{"formula": "Cu3Si2", "sg": "R-3m", "case": "neutral V_Cu (next to 6 Cu and 6 Si), 35-atom supercell", "xc": "DFT-r2SCAN", "average nearest-neighbor outward relaxation at the defect site [Å]": -0.049, "displacement d_max of the most displaced host atom [Å]": 0.083}